orthorhombic C3H20N4S10 (Fmm2), at 0.5 GPa by HSE06+D3(BJ) → computed electronic band gap 2.51 eV
orthorhombic CaMoN2 (Pmmn) by PET-OMat-S (machine-learned potential) → K0 151 GPa
orthorhombic Hf3Ta3Si4 (Amm2), +2% uniaxial strain along [100] by DFT (PBEsol) → mean atomic volume 16.7 Å³ per atom
monoclinic VAu (P2_1/m) by DFT (PBEsol) (remark: doubtful: the k-mesh, or the interpolation on it, may be too coarse) → average DOS within approximately ±0.2 eV of the Fermi level 0.778 states/eV per atom
triclinic C10H6Te2 (P-1), -3.6% biaxial strain in the (001) plane by HSE06+D3 → lattice parameter a 5.603 angstrom, b lattice parameter 7.851 angstrom, cell parameter along the c axis 10.54 angstrom, D_calc 2.842 g/cm³, mean distance to the closest neighbouring atom 1.259 angstrom, shortest H nearest-neighbour distance 1.080 angstrom
tetragonal La2Au3Al4Ge (P-4m2), -3% uniaxial strain along [100] by HSE12+SOC → computed electronic band gap 0.00 eV
anti-CdCl2-type yttrium hypocarbide, +3.38% shear strain between [11-20] and [0001] by PET-MAD-S 1.6 (machine-learned potential) → strain energy 0.744 meV atom⁻¹, shear stress 0.348 GPa
monoclinic YCuGeS3 (P2_1/m) by DFT (r2SCAN) → mean atomic volume 21.1 Å³ per atom
monoclinic Sc2AlN3 (Cm) by DFT (PBEsol) → mean atomic volume 12.2 Å³ per atom
La2AlInO6 (R-3) by HSE12s → computed direct gap Eg,dir 6.336 eV, median energy of optical transitions 10.44 eV
cubic VCo2Pb (Fm-3m) by DFT-LDA → average DOS within approximately ±0.2 eV of the Fermi level 1.641 states/eV per atom, ⟨vF⟩ 1.302 10⁵ m/s, spin polarization near EF 5.73 %, maximum local spin moment 0.758 μ_B
cubic HfFeCoIn (F-43m) by DFT (PBEsol) → mean atomic volume 14.4 Å³ per atom